| formula | symmetry | method | mean distance from Pt to its 6 nearest neighbours [Å] | mean distance from Sn to its 6 nearest neighbours [Å] |
|---|---|---|---|---|
| Zr2SnPtSe4Te4 | Cm | r²SCAN+D3(BJ) | 2.671 | 2.850 |